According to HSE06 with spin–orbit coupling, p-type conduction in CaHfO3 [R-3c] has a Seebeck coefficient (1e+18 cm⁻³ doping, 300 K) of 482 uV/K, a Seebeck coefficient (1e+19 cm⁻³ doping, 300 K) of 289 uV/K, a Seebeck coefficient (1e+20 cm⁻³ doping, 300 K) of 137 uV/K and a Seebeck coefficient (1e+21 cm⁻³ doping, 300 K) of 120 uV/K.

According to r2SCAN with spin–orbit coupling, conduction-band electrons in BaGa2(P2O7)2 [P-1] has a Seebeck coefficient (1e+18 cm⁻³ doping, 300 K) of -412 uV/K, a Seebeck coefficient (1e+19 cm⁻³ doping, 300 K) of -220 uV/K and a Seebeck coefficient (1e+20 cm⁻³ doping, 300 K) of -72 uV/K.